DFT results

When V_O defect in amorphous Ga-Zn oxide, Ga/Zn = 5/1 (mean of the values at the individual sites) is calculated with HSE06 + transition-state theory with r2SCAN prefactors (remark: a learned potential made the glass; not checked against measurements), the log10 of the lowest-barrier hop's rate per second (charge +2, the vacancy moves, at 100 °C) is 3.0, the log10 of the lowest-barrier hop's rate per second (charge +2, the vacancy moves, at 250 °C) is 5.9 and the log10 of the lowest-barrier hop's rate per second (charge +2, the vacancy moves, at 400 °C) is 7.5. When Ru (Fuchs–Sondheimer p = 0, no grain-boundary scattering, averaged over orientations) is calculated with r2SCAN+SOC + a Boltzmann size-effect model (remark: not checked against measurements), the square-wire resistivity at 295 K (5 nm wide) is 16.4 μΩ cm, the square-wire resistivity at 295 K (10 nm wide) is 11.5 μΩ cm, the square-wire resistivity at 295 K (20 nm wide) is 8.98 μΩ cm and the square-wire resistivity at 295 K (50 nm wide) is 7.52 μΩ cm. We ran HSE06 on r2SCAN geometries on an O atom (bonded to 1 In, 1 Ga and 2 Zn; 3.99 Å from the defect) at interstitial H (charge +1; as a hydroxyl; nearest metals Zn at 2.4 Å, Zn at 2.5 Å, Zn at 2.7 Å, Ga at 2.9 Å and In at 2.9 Å) in amorphous In-Ga-Zn oxide (In:Ga:Zn = 1:3:6) (remark: such values missed their lab check; a learned potential made the glass) and found that its quadrupole coupling C_Q of ¹⁷O is -3.36 MHz. We ran r2SCAN-D4//ωB97X-D3(BJ) on the gas-phase dissociative ionization e⁻ + MgCp(SMe) → MgCp⁺ + SMe + 2 e⁻ (remark: not checked against measurements) and found that its thermochemical threshold energy at 0 K is 9.74 eV. When the reaction Ru(C6H6)(chd) → Ru(C6H6)* + chd (Ru(C6H6)(chd) = (benzene)(1,3-cyclohexadiene)ruthenium) on a-MoO3 with 4.1 OH/nm² (Mo native oxide model) (1.46 nm² supercell) is calculated with r2SCAN+rVV10 (remark: this method missed its lab check on barriers; a lower path may exist; from a constrained structure, not a true saddle; one patch of a glass that a learned potential made), the activation barrier (from the adsorbed state) is 2.04 eV and the transition-state energy (relative to the separated reactants) is 0.20 eV. We ran HISS on interstitial F in amorphous In-Ga-Zn oxide (In:Ga:Zn = 4:2:3) (at a site where it rests at charge -1 as a fluoride ion, with F bonded to Zn at 2.04 Å, In at 2.13 Å, Fermi level at the conduction band minimum, against ½F2) (remark: a learned potential made the glass; not checked against measurements; one site in one model) and found that its formation energy (charge -1) is -3.56 eV. We ran PBE0-D3(BJ)//ωB97X-D3(BJ) on the electron-induced dipolar dissociation of gaseous LaOF into F⁻ and LaO⁺ (remark: not checked against measurements) and found that its thermochemical threshold energy at 0 K is 8.07 eV. When a short-circuited Ag(111)/Hf0.5Zr0.5O2(001)/Ag(111) capacitor with a polar Pca2_1 film (single-domain ordered-alloy slab with 8 cation planes, face-centered cubic silver strained to match it, abrupt contacts, P = 0 for cubic fluorite, planes indexed in the direction of P) is calculated with r2SCAN+rVV10 (remark: not checked against measurements), the density of states at the Fermi level in cation plane 1 is 0.016 per eV per cation, the density of states at the Fermi level in cation plane 2 is 0.0012 per eV per cation, the density of states at the Fermi level in cation plane 3 is 7.6e-05 per eV per cation, the density of states at the Fermi level in cation plane 4 is 1.1e-05 per eV per cation, the density of states at the Fermi level in cation plane 5 is 4.4e-05 per eV per cation and the density of states at the Fermi level in cation plane 6 is 0.00051 per eV per cation. When an ordered alloy with N on 1 of 16 C sites in C (Fd-3m) (neutral C15N cell of symmetry R3m, in shear on (111) along [11-2], other stresses relaxed) is calculated with r2SCAN (remark: the cell distorts with no load, and only one orientation of that was followed), the magnetic moment (per 16-atom cell, at 0% shear strain) is 0.87 μB, the magnetic moment (per 16-atom cell, at 1.4% shear strain) is 0.87 μB, the magnetic moment (per 16-atom cell, at 3.5% shear strain) is 0.86 μB, the magnetic moment (per 16-atom cell, at 5.2% shear strain) is 0.82 μB, the magnetic moment (per 16-atom cell, at 6.1% shear strain) is 0.80 μB and the magnetic moment (per 16-atom cell, at 7% shear strain) is 0.77 μB. We ran r2SCAN+rVV10 on GaMe3 adsorbed on bare C54-TiSi2(001) (molecular adsorption, coverage 0.64 nm⁻²) (remark: the thin slab distorts; the surface is metastable, as it has a lower form; at best metastable, as a reacted form is lower in r2SCAN+rVV10) and found that its shortest bond from adsorbate Ga to surface Ti is 3.10 Å, its shortest bond from adsorbate C to surface Ti is 2.61 Å, its shortest bond from adsorbate Ga to surface Si is 2.46 Å, its shortest bond from adsorbate H to surface Ti is 2.11 Å, its largest change in Ga-C bond length on adsorption is 0.089 Å and its largest change in C-H bond length on adsorption is 0.023 Å. When silicon atoms randomly occupying niobium lattice sites in NbSi2 (P6_222, No. 180) (concentration 17% on the niobium sublattice, 5.8 per 100 sites overall) is calculated with PBEsol (remark: many defects may have changed form on relaxing), the typical distance from Nb to the nearest Nb is 3.22 Å, the typical distance from Nb to the nearest Si is 2.60 Å and the typical distance from Si to the nearest Si is 2.54 Å. When a loss peak (mostly the Ge-H stretch of GeH bonded to three Ge) in the infrared difference spectrum (after less before, reacting groups only, field normal to the surface, 20 cm-1 line width) of the step SiH2Cl2(g) → SiHCl2* + H* (at two bonded surface atoms (bare Ge and bare Ge)) on Ge(110) covered with hydrogen except at the reacting site (cell area 1.4 nm²) is calculated with r2SCAN+rVV10 (remark: not checked against measurements; this method's intensities are noisy on Si and Ge, and weak ones by twofold or more; the product may have lower forms), the infrared intensity lost (per cell, as that of one line of the same height) is 12 km/mol.